We ran detailed balance with unit sticking on optB88-vdW//rev-vdW-DF2 on CH3CH2CH2CH3 adspecies on the Si termination of C54 TiSi2(111) (remark: the same calculation in rev-vdW-DF2 missed its lab check on binding energies) and found that its log10(k_des/s⁻¹) at 200 °C is 10.8, its log10(k_des/s⁻¹) at 300 °C is 11.5 and its log10(k_des/s⁻¹) at 400 °C is 12.0.
We ran detailed balance with unit sticking on RPBE//rev-vdW-DF2 on AlClF2 adsorbate on Al-terminated γ-TiAl (110) (remark: the same calculation in rev-vdW-DF2 missed its lab check on binding energies) and found that its log10(k_des/s⁻¹) at 200 °C is 0.9, its log10(k_des/s⁻¹) at 300 °C is 3.7 and its log10(k_des/s⁻¹) at 400 °C is 5.6.